Computed values

Crystal  Symmetry  System  Functional  Remark  Result
D022 Al3Nb  I4/mmm  -  PBEsol  -  volume per atom 15.7 A^3/atom
TaO2  I4_1/a  -  MACE-MPA-0 (machine-learned potential)  without LO-TO splitting  maximum zone-center phonon frequency (no LO-TO splitting) 669 cm-1
Ag5Au  C2/m  at 16 gigapascals  PBEsol  -  cell parameter a 9.229 Å; lattice constant b 2.768 Å; c-axis lattice parameter 7.874 Å; mass density 13.43 g/cm^3; mean NN distance 2.766 Å; mean Ag-site bond distance (CN = 12) 2.778 Å
Lu2ZnGe2  Immm  -  r2SCAN  -  ΘD (elastic) 275.3 K
Bi3LiO8  C2/m  -  PBEsol  doubtful: two programs disagree under PBEsol  E_f -0.82 eV per atom
BiSc4Se3  Pmmm  -  optB88-vdW  -  DOS near EF (about ±0.2 eV) 0.608 states/eV per atom
Zn2CuBa  R-3m  -  MACE-MPA-0 (machine-learned potential)  without LO-TO splitting  maximum zone-center phonon frequency (no LO-TO splitting) 171 cm-1
Tl-2212 (Tl2Cu2CaBa2O8)  -  -  LDA  -  DOS near EF (about ±0.4 eV) 0.148 states/eV per atom
Y2Mg3Si2  C2/m  -  PET-OMat-S (machine-learned potential)  -  volume per atom 22.0 A^3/atom
Co4EuP3  P4/mmm  -  PBEsol  -  lowest optical-branch frequency at the BZ center (negative for an imaginary mode) 103.7 cm-1
YNi2Sb  P63/mmc  -  MS0  -  DOS near EF (about ±0.2 eV) 0.711 states/eV per atom
Zn3P2O8  P-1  -1.5% axial strain in the [010] direction  PBEsol+D3(BJ)  -  theoretical band-gap energy 3.47 eV